First-principles data

Task: estimate the r2SCAN result for α-SnO (-0.75% biaxial strain in the (001) plane).
Answer: density of states within about 0.4 eV of the Fermi level 0.034 states/eV per atom